First-principles data

Calculations on an As_{Si}-O_{i} pair in alpha-quartz SiO2 (P3221) (charge 0, spin 1/2, about C1 symmetry, nucleus: Si with 4 O at 1.61 to 1.62 Å, 3.02 Å from the atom with the most spin) with HSE06 (remark: the isotropic part lacks core polarization) yield a ²⁹Si principal hyperfine coupling constant (smallest in magnitude) of 0.50 MHz, an intermediate-magnitude principal value of the ²⁹Si hyperfine tensor of 0.55 MHz and a largest-magnitude principal value of the ²⁹Si hyperfine tensor of -0.87 MHz.
With HSE06, we obtain for a N_{Si}-Pt_{Si} pair in diamond cubic Si (charge 0, spin 1/2, about C1 symmetry, nucleus: Si with 4 Si at 2.35 to 2.37 Å, 3.83 Å from the atom with the most spin) (remark: this charge is never the stable one; the isotropic part lacks core polarization) a ²⁹Si principal hyperfine coupling constant (smallest in magnitude) of -33.9 MHz, an intermediate-magnitude principal value of the ²⁹Si hyperfine tensor of -35.5 MHz and a largest-magnitude principal value of the ²⁹Si hyperfine tensor of -48.2 MHz.
Calculations on a F_{C}-Va_{C} pair in 4H-SiC (4H polytype, charge 0, spin 1/2, on the quasi-cubic site of C and the quasi-cubic site of C, about C1 symmetry, nucleus: Si with 3 C at 1.88 to 1.96 Å and 1 Si at 2.43 Å, 2.96 Å from the atom with the most spin) with HSE06 (remark: the isotropic part lacks core polarization) yield a ²⁹Si principal hyperfine coupling constant (smallest in magnitude) of -52.3 MHz, an intermediate-magnitude principal value of the ²⁹Si hyperfine tensor of -52.9 MHz and a largest-magnitude principal value of the ²⁹Si hyperfine tensor of -62.0 MHz.
Calculations on a B_{Si}-P_{Si} pair in β-Si3N4 (P63/m) (charge +1, spin 1/2, about C1 symmetry, nucleus: Si with 4 N at 1.72 to 1.77 Å, 3.25 Å from the atom with the most spin) with HSE06 (remark: the isotropic part lacks core polarization) yield a ²⁹Si principal hyperfine coupling constant (smallest in magnitude) of 4.04 MHz, an intermediate-magnitude principal value of the ²⁹Si hyperfine tensor of 5.37 MHz and a largest-magnitude principal value of the ²⁹Si hyperfine tensor of 5.51 MHz.
With HSE06, we obtain for a H_{i}-H_{i} pair in sinoite (Si2N2O) (charge +1, spin 1/2, about C1 symmetry, nucleus: Si with 1 O at 1.61 Å and 3 N at 1.70 to 1.82 Å, 3.35 Å from the atom with the most spin) (remark: this charge is never the stable one; the isotropic part lacks core polarization) a ²⁹Si principal hyperfine coupling constant (smallest in magnitude) of 1.33 MHz, an intermediate-magnitude principal value of the ²⁹Si hyperfine tensor of 2.35 MHz and a largest-magnitude principal value of the ²⁹Si hyperfine tensor of 2.49 MHz.
With HSE06, we obtain for a vacancy of Hf in HfSiO4 (I41/amd) (charge -1, spin 1/2, about C1 symmetry, nucleus: Si with 4 O at 1.58 to 1.66 Å, 3.24 Å from the atom with the most spin) (remark: this charge is never the stable one; the isotropic part lacks core polarization) a ²⁹Si principal hyperfine coupling constant (smallest in magnitude) of 0.10 MHz, an intermediate-magnitude principal value of the ²⁹Si hyperfine tensor of 1.11 MHz and a largest-magnitude principal value of the ²⁹Si hyperfine tensor of 1.23 MHz.
With HSE06, we obtain for interstitial H in zinc-blende SiGe (F-43m) (an ordered alloy, charge 0, spin 1/2, about C3v symmetry, nucleus: Si with 1 H at 1.58 Å and 4 Ge at 2.39 to 2.75 Å, 2.75 Å from the atom with the most spin) (remark: this charge is never the stable one; probably depends on the cell's size; sensitive to the k-mesh; rough, as it's sensitive to the k-mesh; the isotropic part lacks core polarization) a ²⁹Si principal hyperfine coupling constant (smallest in magnitude) of -2.20 MHz, an intermediate-magnitude principal value of the ²⁹Si hyperfine tensor of -2.20 MHz and a largest-magnitude principal value of the ²⁹Si hyperfine tensor of 3.24 MHz.